## Hf4SnC2Se(11-20) slab (space group P-6m2), slab thickness = 5.0 Å
HSE06 hybrid DFT results
remark: doubtful: it includes the strain energy of another functional's geometry
E_surf: 2.19 J m-2